Computed values

## silver ditungstate (space group P-1)
hybrid DFT (HSE06) results
theoretical minimum direct band gap: 3.77 eV
theoretical band gap with SOC: 3.65 eV
density: 7.05 g/cm³
energy above the lowest-energy combination of other phases: -12 meV per atom

## (100) sodium silicide surface (space group C2/c)
DFT (r2SCAN) results
surface energy per unit area: 0.26 J/m^2

## (121) perovskite HoVO₃ surface
r²SCAN+U results
ΔE_H* (anion site): -0.20 eV

## Cs₂RbYCl₆ (space group Fm-3m)
DFT (r2SCAN) results
cell volume per atom: 37.3 Å3/atom